Calculated properties

## tetragonal YAgSb2(102) surface (P4/nmm)
DFT (r2SCAN) results
work function: 4.16 eV

## cubic ZrAuIn(210) surface (F-43m)
r²SCAN+rVV10 results
work function: 4.12 eV

## trigonal Mn2ScO6(0001) surface (P-31m)
DFT (r2SCAN) results
work function: 7.48 eV

## orthorhombic BaCaSn2(041) surface (Cmcm)
DFT (r2SCAN) results
work function: 2.21 eV

## orthorhombic YGe3(021) surface (Cmcm)
DFT (r2SCAN) results
work function: 4.49 eV

## monoclinic NbW2Mo8(10-1) surface (C2/m)
DFT (r2SCAN) results
work function: 4.26 eV

## monoclinic Sc4Zn(40-1) surface (C2/m)
DFT (PBEsol) results
work function: 3.71 eV

## hexagonal LaCo2Ga9(10-11) surface (P6/mmm), spin polarization neglected
DFT (r2SCAN) results
work function: 3.79 eV